Crystal & Space group & System & Theory & Remark & Formation enthalpy [eV atom⁻¹] \\
\hline
C9H11NO3 & P1, #1 & - & LDA & doubtful: it includes the strain energy of another functional's geometry & -0.39 \\
Ba4Ti3Se10 (barium titanium selenide) & I4/mmm, #139 & - & PBEsol & - & -1.56 \\
Ga4In4Se7Te & P3m1, #156 & - & HSE06+D3(BJ) & doubtful: it includes the strain energy of another functional's geometry & -0.57 \\
C2N2SnTe2 & P-1, #2 & - & LAK & doubtful: it includes the strain energy of another functional's geometry & 0.32 \\
C4Si4SnV & Cm, #8 & - & PBEsol & - & 0.19 \\
Hg3Zn2Te5 & R-3m & - & PET-OMAD-S (machine-learned potential) & - & -0.10 \\
InCuS (indium copper sulfide) & Pnma, #62 & - & PBEsol & - & -0.23 \\
Hf6ZnBi2 intermetallic & P-62m, #189 & - & PBEsol & - & -0.23 \\
Pt5Ni7 intermetallic & C222, #21 & - & MACE-MPA-0 (machine-learned potential) & - & -0.04 \\
LiCu3 intermetallic & Pm-3m, #221 & - & WC & - & 0.00 \\
LaCuIn intermetallic & P6_3/mmc, #194 & - & r2SCAN & doubtful: the cell's symmetry or starting geometry may have kept it from a lower structure & -0.40 \\
C5HfSi2Ta2 & R3m, #160 & - & r2SCAN & - & -0.10 \\
Sc3CoAl3Ge2 (scandium cobalt aluminum germanide) & P-62m, #189 & - & PET-OMat-S (machine-learned potential) & - & -0.75 \\
F6LiNRb2 & Fm-3m, #225 & - & r²SCAN+rVV10 & - & -1.77 \\
Li2ZnSiO4 & C2/m & - & r2SCAN & - & -2.34 \\
AsCaLi2P & Fmm2, #42 & Fmm2 ordering & rev-vdW-DF2 & doubtful: it includes the strain energy of another functional's geometry & -0.85 \\
ErAgPb intermetallic & P-62m, #189 & - & MACE-MPA-0 (machine-learned potential) & - & -0.37 \\
In6AsSb5 & Pmm2 & - & r2SCAN & - & -0.26 \\
Nb6V5Ni intermetallic & Immm, #71 & - & HSE06 & - & 0.01 \\
AsB4NP2 & Pmm2, #25 & - & RPA@r²SCAN & - & -0.21 \\
CuOSbTh & P4/nmm, #129 & - & r2SCAN & - & -1.93 \\
LaScWO6 (lanthanum scandium tungsten oxide) & P312, #149 & - & GAM & - & -2.58 \\
Ge3Si2 & Imma, #74 & - & SCAN+rVV10 & - & 0.02 \\
MgZn3S4 (magnesium zinc sulfide) & P-43m, #215 & - & r²SCAN+SOC & - & -1.15 \\
PtAuO2 (platinum gold oxide) & P2/m, #10 & - & MACE-MPA-0 (machine-learned potential) & - & -0.32 \\
AgCuHgSe4Si & I-4, #82 & - & PBEsol & - & -0.25 \\
Cu6PbWSe8 (copper lead tungsten selenide) & F-43m, #216 & - & HSE06 & - & -0.37 \\
ZrTi2Ta6 intermetallic & C2/m, #12 & - & PET-OMat-S (machine-learned potential) & - & 0.07 \\
C8Si7Ta & P3m1, #156 & - & LDA & doubtful: it includes the strain energy of another functional's geometry & -0.15 \\
PuIn3 intermetallic & Pm-3m, #221 & - & r2SCAN & - & -0.43 \\
CGeSi3 & Imm2 & - & WC & doubtful: it includes the strain energy of another functional's geometry & 0.16 \\
Rh5Ni3 intermetallic & Cmmm, #65 & - & r2SCAN & - & 0.04 \\